Simulation summary

formula & case & functional & remark & relative energy of the final state, referenced to the neutral passivated site and a Si0.75Ge0.25 VBM hole [eV] \\
\hline
threefold-coordinated Si atom bonded to two Ge and one Si close to the interface between a HfO2/SiO2 bilayer and Si0.75Ge0.25(001) epitaxially strained to Si & 0.6 Å into the Si0.75Ge0.25 from interface 4, the lower (001) face of Si0.75Ge0.25 against SiO2, total charge +1, reaction: Si-H → bare Si + H on a nearby anion & HSE06 hybrid DFT & one path at one site in one model; the products have a lower arrangement; this method missed its lab check & 1.57 \\